First-principles data

[GGA-PBEsol] ordered MnSi₀.₅Ge₀.₅ (space group P2₁): heat of formation = -0.36 eV atom⁻¹
[r²SCAN] TiRuNi₃Al₃ (space group Amm2), +0.8% uniaxial strain parallel to [100]: density of states within about 0.2 eV of the Fermi energy = 0.594 states/eV per atom, energy relative to the unstrained structure = 0.493 meV/atom, stress along the uniaxial loading direction (positive for tension) = 2.017 GPa